amorphous In-Ga-Zn oxide (In:Ga:Zn = 3:1:1), O atom (bonded to 3 In at 2.05 to 2.28 Å), defect-free, quenched sample 5; LAK on r²SCAN geometries (remark: such values missed their lab check; a learned potential made the glass); ¹⁷O quadrupole coupling C_Q (eQV_zz/h): 3.03 MHz
bare monoclinic ZrO2(-111), reaction TiCl4 → TiCl3* + Cl* (dissociative adsorption), in-plane supercell area of 1.33 nm²; r²SCAN+rVV10; outward dipole moment change of the cell, from the pre-step surface to the adsorbed products: -0.53 e Å
Co substitution for W at the (114)[1-10] symmetric tilt GB in C11b-type WSi2, one impurity atom per 0.82 nm²; r²SCAN (remark: not checked against measurements); lowest segregation energy, referenced to a substitutional site in bulk WSi2 (negative values favour segregation): -1.81 eV
bixbyite Dy2O3, ruthenium on the dysprosium site, lattice site of multiplicity 8 and Wyckoff letter a, bonded to 6 O, bond lengths averaging 2.28 Å; HSE; highest stable charge state: 2 e
CH2CHCH2/Ir(100), in-plane cell area 1.19 nm²; rev-vdW-DF2 (remark: at best metastable in rev-vdW-DF2; a forced packing, past saturation); mean reaction energy per adsorbate for forming the adlayer from CH4(g) and H2(g), at 5.9 nm⁻²: 2.27 eV
hydroxylated (0001) slab of hexagonal La2O3 (OH coverage: 10.0 nm⁻²), surface O atom (bonded to 3 La, and to B of the adsorbate; 0.8 Å below the adsorbate-free surface's top heavy atom) beside reacted B2H6 (rearranged), coverage = 0.83/nm2; r²SCAN ΔSCF on r²SCAN+rVV10 geometries (remark: its lab check passed, but had no case like this; one of several forms of this termination; the surface is metastable, as it has a lower form; the substrate's O line converged slowly; other products may be lower); O 1s core-level shift excluding final-state screening, relative to the same line of the substrate: 0.88 eV
(101) surface of α-cristobalite SiO2 with 4.9 Q³ silanols per nm², reaction In-O-H* + Sn(NMe2)4 → In-O-Sn(NMe2)3* + HNMe2 (next cycle's ligand exchange; following O-H* + InMe3 → O-InMe2* + CH4 and then O-InMe2* + H2O → O-InMe(OH)* + CH4 and then O-InMe(OH)* + H2O → O-In(OH)2* + CH4; the grafted In is bonded to one O and one OH of the surface), in-plane supercell area of 1.63 nm²; RPBE//r²SCAN+rVV10 (remark: r2SCAN+rVV10 missed its lab check on barriers; a barrierless path may exist; a higher saddle may lie on the way; a lower path may exist; the starting surface has a lower form); E(TS) − E(adsorbed reactants): 0.41 eV; energy of the transition state with respect to the infinitely separated reactants: 0.03 eV; reverse energy barrier from the product state before desorption: 0.44 eV; overall barrier Eb (biggest climb from any state to a downstream state, up to and including desorption): 0.41 eV
reaction Ru(tmm)(CO)3* + O* → Ru(CO)3* + CH2C(CH2)CH2O* on Ru(10-15) precovered with 8.9 O per nm², 1.69 nm² cell, tmm: trimethylenemethane; harmonic transition-state theory on optB88-vdW//rev-vdW-DF2 (remark: the same calculation in rev-vdW-DF2 missed its lab check on clean surfaces' barriers; the layer rearranges into a higher form than its reference, and a lower one may exist; an adsorbed state may be short-lived; the layer rearranges into a lower form than its reference; the layer has a lower arrangement that the search missed; the barrier may be far too high, as the path may not begin at the reactant's lowest pose; the search may have missed a lower arrangement of the layer; the barrier may be too low, as DFT didn't follow the whole path; DFT didn't follow the whole path; may be too fast, as any rise to the separated fragments isn't counted); log10 of the forward rate constant in s⁻¹ at 200 °C, per site at unit coverages: -9.0; log10 of the forward rate constant in s⁻¹ at 300 °C, per site at unit coverages: -5.0; log10 of the forward rate constant in s⁻¹ at 400 °C, per site at unit coverages: -2.2
gaseous Zn(allyl)Cl, name: (allyl)chlorozinc; G0W0@ωB97X-D3(BJ)//ωB97X-D3(BJ) (remark: not checked against measurements); ionisation energy of occupied level 14, counted from the highest, degenerate levels grouped: 25.0 eV
GaF3(01-12) with an extra GaF3 formula unit, reaction Ga* + 3 F* + 2 HBr(g) → GaFBr2(g) + 2 HF(g) at the added Ga atom (originally bonded to 6 F), surface area of 2.01 nm² per cell; r²SCAN+rVV10 (remark: this method missed its lab check on which materials etch); total reaction energy per atom removed: 1.91 eV
cubic ZrC (Fm-3m), tensile loading in the [110] direction, uniaxial stress state; r²SCAN; dilatation at 1% applied strain in tension: 0.6 %; dilatation at 2.5% applied strain in tension: 1.5 %; dilatation at 5% applied strain in tension: 3.0 %; dilatation at 7.5% applied strain in tension: 4.6 %; dilatation at 10% applied strain in tension: 6.1 %; dilatation at 12.5% applied strain in tension: 7.8 %
4H-SiC (P6_3mc), gallium on the silicon site complexed with gallium on the silicon site, 4H polytype, charge -1, spin 1/2, on the hexagonal site of Si and the hexagonal site of Si, about Cs symmetry, nucleus: Si with 4 C at 1.82 to 1.90 Å, 1.82 Å from the atom with the most spin; HSE; Voronoi spin population of the atom: 0.002 electrons; atomic s spin population ρs (PAW sphere): -0.003 electrons; spin-up minus spin-down p occupation in the atom's PAW sphere: -0.006 electrons; d-orbital spin population in the atom's PAW sphere: 0.008 electrons
orthorhombic Cu3Al (Pmmn), freestanding NW (wire axis ∥ [010], D = 0.49 nm), stoichiometry Al2Cu6, 8 atoms per cell along the wire, b longer than a, T = 300 K, current ∥ wire axis; PBEsol on rescaled r²SCAN geometries (remark: not checked against measurements; very sensitive to the Fermi level; run without spin, though it may be magnetic); G_ball: 2.67 G₀; Sharvin conductance per unit cross section GSh/A: 1.11 ×10¹⁵ S/m²; per-area ballistic conductance ratio (G/A)/(G/A)_bulk: 1.16; bulk-normalized conductivity (CRTA, same τ as bulk): 1.13
monoclinic HfO2(-111), initially bare, with 3.1 HCl per nm² added, recoil ejection of HfCl from the surface, T = 0 K, supercell area 1.31 nm², outward normal recoil of the whole HfCl species, with its Hf atom 2.47 Å deeper than the topmost atom and 5 Hf–O bonds to the surface; HSE06 on r²SCAN geometries (remark: not checked against measurements); energy cost of removing a neutral HfCl group with both fragment and surface held rigid: 20.15 eV
ZrSi2 (Cmcm), Cu migration by the vacancy mechanism, on Zr's site, paired with a vacancy of Zr, axes c < a < b, rich limits set by the pure elements or spontaneous vacancies, ignoring other compounds; PBEsol on r²SCAN geometries (remark: the same calculation in r2SCAN missed its lab check; diffusion in real samples may be far faster); diffusion activation energy at the equilibrium vacancy concentration under Zr-rich conditions: 6.98 eV; diffusion activation energy at the equilibrium vacancy concentration under Si-rich conditions: 4.70 eV
non-crystalline In-Zn oxide of metal composition In:Zn = 5:1, In atom (neighbours O at 2.06, 2.18 and 2.18 Å; H at 1.71 Å; nearest metal In at 3.39 Å; 1.71 Å from the defect) at interstitial H (charge -1; as H on metal; nearest metals In at 1.7 Å, In at 2.5 Å, In at 3.1 Å, In at 3.3 Å and In at 3.4 Å); HSE06 on r²SCAN geometries (remark: such values missed their lab check, which had only other elements; a learned potential made the glass; usually not the lowest form at this charge; includes a lasting rearrangement of the glass); ¹¹⁵In quadrupolar coupling constant C_Q: -502 MHz; asymmetry parameter η of the electric field gradient tensor: 0.08
bilayer of WSiGeN4 (N-Si-N-W-N-Ge-N from the bottom) on WSi2N4 in AbBcBbA CaAbAaC stacking, registry given bottom first, anions in caps, strained to a shared lattice constant a; rev-vdW-DF2 (remark: not checked against measurements); VBM energy with the top-side vacuum level set to zero: -5.827 eV; conduction band edge Ec relative to the vacuum level on the upper side: -4.095 eV
F-43m InSb host with bismuth incorporated at 3.12% of the antimony lattice positions (4.5×10²⁰ cm⁻³), periodic doping, neutral charge state, lattice vectors held at pristine r2SCAN+rVV10 values, SOC off; LAK on r²SCAN geometries (remark: not checked against measurements); theoretical band gap of the pristine host: 0.346 eV; theoretical gap between occupied and unoccupied bands of the doped supercell at the sampled k-points: 0.297 eV
Au atom occupying an Ru site in amorphous Ru50Ti50, mean across local environments, one per site; r²SCAN (remark: not checked against measurements; a learned potential made the glass; some hops end in hardly any well; sites were chosen for an easy hop of the host's atom); barrier to jump into a neighbouring Ru vacancy: 0.45 eV
cubic CoSi2 (Fm-3m), brittle cleavage along a (111) sheet of B solutes occupying Si lattice sites, CaF2-type structure, B areal density 2.05 nm⁻² or 1 per 4 in-plane primitive cells, neutral supercell, cut between layers spaced 1.53 Å, Si outermost on both faces; RPBE on rescaled r²SCAN geometries (remark: not checked against measurements); change in work of separation per B solute atom vs. the undoped crystal, without surface relaxation: 0.59 eV; σ_max of the rigid traction–separation curve (estimated at the r²SCAN peak position): 26.3 GPa; relative shift of the maximum traction from the pure-crystal value, estimated at the opening of maximum traction in r2SCAN: 4.5 %
amorphous Ga-Zn oxide (Ga:Zn = 5:1), O atom (bonded to 2 Ga and 1 Zn; 3.24 Å from the defect) at an O vacancy holding one H (charge -1; as H on metal; the missing O was bonded to 3 Ga; nearest metals Ga at 1.6 Å, Ga at 2.1 Å, Ga at 2.2 Å, Zn at 3.2 Å and Ga at 3.6 Å); r²SCAN (remark: such values missed their lab check; a learned potential made the glass; metals trap two of the electrons); ¹⁷O quadrupole coupling C_Q (eQV_zz/h): 5.93 MHz; asymmetry parameter η of the electric field gradient tensor: 0.45
amorphous InGaZnO4 (cooled at 3 K/ps), Ga atom (neighbours O at 1.80 and 1.85 Å; H at 1.68 Å; nearest metal Zn at 2.77 Å; 1.66 Å from the defect) with the most spin in its sphere at an O vacancy holding one H (charge 0; as H on metal; the missing O was bonded to 2 In and 1 Ga; nearest metals Ga at 1.7 Å, In at 2.0 Å, In at 2.4 Å, Ga at 3.3 Å and Zn at 3.4 Å); r²SCAN (remark: not checked against measurements; a learned potential made the glass; it may ionize in a larger cell; this method's Ga and In couplings were 30 to 70% too small in two measured radicals; the isotropic part lacks core polarization; this form is never the stable one in HSE06); isotropic ⁶⁹Ga hyperfine interaction A_iso: 1995 MHz; ⁶⁹Ga principal hyperfine coupling (smallest in magnitude): 1924 MHz; ⁶⁹Ga hyperfine tensor eigenvalue of second-largest magnitude: 1929 MHz; largest-magnitude principal value of the ⁶⁹Ga hyperfine tensor: 2133 MHz
pristine (10-10) face of AlN, ordered monolayer of the carboxylic acid C7H5F9O2 (R-COOH → RCOO* + H*, R = 1H,1H,2H,2H-perfluorohexyl, H* on a surface anion); BEEF-vdW on rev-vdW-DF2 geometries (remark: not checked against measurements; a small difference, which magnifies errors); incremental reaction energy per added molecule (2.16 → 2.59 nm⁻², negative if exothermic): -4.6 eV; incremental reaction energy per added molecule (2.59 → 3.24 nm⁻², negative if exothermic): -5.3 eV
non-crystalline Ga-Zn oxide of metal composition Ga:Zn = 1:2, O atom (bonded to 1 Ga and 3 Zn; to 4 Zn without the defect; 3.75 Å from the defect) at interstitial H (charge +1; as a hydroxyl; nearest metals Zn at 2.3 Å, Zn at 2.4 Å, Ga at 2.6 Å, Zn at 2.7 Å and Zn at 3.1 Å); r²SCAN (remark: not checked against measurements; a learned potential made the glass; includes a lasting rearrangement of the glass; without the cell's charged background, about 0.2 eV higher per unit of positive charge; with the core hole its sign may differ); initial-state oxygen 1s core-electron binding energy minus its mean value in the film without defects: 0.50 eV; initial-state ΔBE(O 1s) vs. the same atom without the defect: 0.40 eV
fluorinated monoclinic ZrO2(-111), with 18.0 F per nm², reaction Zr* + F* + NH3(g) → Zr(NH2)* + HF(g) at a top Zr atom (originally bonded to 6 F; already out on the surface, 6.4 Å from its lattice site), in a rebuilt form of the surface, 1.33 nm² cell; RPBE//r²SCAN+rVV10 (remark: not checked against measurements; includes a rearrangement of the surface; the surface has many rebuilt forms, and lower ones may exist; the surface is metastable, as it has a lower form); energy change on ligand uptake: 2.95 eV
diamond-cubic Ge (Fd-3m), Al on Ge's site next to N on Ge's site, at the measured lattice, charge 0, C3v symmetry, local vibrational mode: the 2nd highest of 4, 2-fold degenerate; r²SCAN; wave number within the harmonic approximation: 391 1/cm; harmonic mode frequency ω (64-site supercell, Brillouin zone sampled at one point): 396 1/cm; harmonic wavenumber after ¹⁴N → ¹⁵N isotopic substitution at the defect N atom: 381 1/cm
gas-phase protolysis Ru(acac)3 + HCl → Ru(acac)2Cl + Hacac, Hacac: acetylacetone (enol), acac: acetylacetonate; ωB97X-D3(BJ); distance between the newly bonded Ru and Cl atoms in the first product: 2.24 Å; MBO(Ru–Cl) for the new bond in the first product: 1.05; Hirshfeld charge q(Ru) in the first product: 0.56 e; length of the newly formed H–O bond in the second product: 1.01 Å; H–O Mayer bond order in the second product (new bond): 0.86
(10-10) surface of LaCl3, ligand transfer Cl* + Hhfac → hfac* + HCl, which hands hfac to a top La atom (originally bonded to 8 Cl), surface area of 1.96 nm² per cell; ωB97M-V//r²SCAN+rVV10 (remark: not checked against measurements); pre-reaction adsorption energy, negative for a bound state: -1.08 eV; ΔE_rxn (separated reactants → separated products): -0.21 eV; E(adsorbed products) − E(separated reactants): -0.46 eV; ΔE_des of the gaseous product: 0.25 eV
non-crystalline Ga-Zn oxide of metal composition Ga:Zn = 1:5, 12 Ga atoms, no defects, quench #7; r²SCAN (remark: not checked against measurements; a learned potential made the glass); initial-state contribution to the gallium 1s binding-energy shift, averaged over the 11 atoms bonded to 4 O and referenced to the average of all gallium atoms: -0.02 eV
nonpolar layered hexagonal GaN in which the layers are held flat, calcium substitutes for 18.8% of the cations and 6.25% of the nitrogen sites are left empty to compensate, cell and ions relaxed to zero stress, single Ga39Ca9N45 SQS cell; GGA-PBEsol (remark: not checked against measurements); energy above the wurtzite phase: 275.2 meV per formula unit
aniline adsorbed on hydroxylated α-Al2O3(0001), with 5.1 terminal OH and 5.1 bridging OH per nm², 0.73 intact molecules per nm²; r²SCAN+rVV10 (remark: not checked against measurements; at best metastable, as a reacted form is lower in r2SCAN+rVV10; a bond of the surface opens); adsorbate binding energy Eb (more negative = stronger binding): -1.20 eV
amorphous In-Ga oxide (In:Ga = 2:1), O atom (bonded to 3 In and 1 Ga; to 2 In and 1 Ga without the defect; 3.69 Å from the defect) at interstitial H (charge +1; as a hydroxyl; nearest metals In at 2.6 Å, In at 2.8 Å, In at 2.8 Å, Ga at 3.3 Å and In at 3.6 Å); LAK on r²SCAN geometries (remark: such values missed their lab check; a learned potential made the glass); ¹⁷O quadrupole coupling C_Q (eQV_zz/h): 2.60 MHz